Simulation summary

We ran r2SCAN+U on Co3(C2O4)(SeO3)2 [#12] (temperature: 600 K) and found that its κ-weighted median phonon group velocity for transport along the most conductive direction is 2.2 km s⁻¹ and its median lifetime of the phonons responsible for heat conduction along the easiest heat-flow direction is 3.1 ps.